Calculated properties

r2SCAN+rVV10 with HSE06 band edges run on YMgAlSe₄ in Imma, yttrium-site zirconium finished: transition level above valence band (+1/0) = 1.37 eV, transition level below conduction band (+1/0) = 0.03 eV
DFT (r2SCAN) run on lanthanum orthoantimonate in P2₁/c finished: nearest neighbours (Sb–O) = 1.93 Å, nearest neighbours (La–O) = 2.39 Å
hybrid DFT (HSE06) run on stannite copper cadmium germanium selenide(110) in I4̄2m, Se-terminated, with 2 Cu beneath, from the bulk band edges finished: electron affinity = 5.20 eV
DFT (r2SCAN) run on TiO(SO₄)·H₂O(010) in P2₁2₁2₁, O-terminated, with Ti, O, O, O, OSH₂, O, O, OSH₂, O, O, O, Ti, O, O, Ti, O, O, O and OSH₂ beneath finished: outer atoms move out from slab middle (O) = -0.05 Å
DFT (r2SCAN) run on KNOF2 in Pnma, (001) surface, ending in O over K, from the bulk band edges finished: ionization energy = 6.80 eV
hybrid DFT (HSE06) run on VS2 in R-3m finished: calculated layer band gap = 0.58 eV
hybrid DFT (HSE06) run on InGaZnO4 in P2/m, interstitial F, an ordered alloy (remark: F_i(+1) can rearrange into a lower defect; F_i can rearrange into a lower defect) finished: net spin moment (charge +1) = 2 μB
DD-RSH-CAM run on STO in Imma, interstitial hydrogen atom (remark: By its imaginary polar vibration the perfect crystal would distort at 0 K, and these numbers are for the undistorted form) finished: transition level above valence band (+1/0) = 4.31 eV, transition level below conduction band (+1/0) = 0.00 eV